DFT results

Task: estimate the HSE06 result for the (110) surface of MoP (space group I41md) (6.8 Å film) (remark: doubtful: it includes the strain energy of another functional's geometry).
Answer: surface energy 2.22 J/m^2

Q: What does r²SCAN give for a Ba2AuN(11-20) slab (space group R-3m) (t_film = 10.0 Å)?
A: The surface energy is 0.52 J/m^2.